First-principles data

r2SCAN+rVV10 run on As2HK2Ti2 in I4/mmm finished: net magnetic moment μ = 0.00 μB/atom